DFT results

At the PET-OMat-S (machine-learned potential) level, V2Al (Fmmm) shows an enthalpy of formation of -0.1 eV/atom.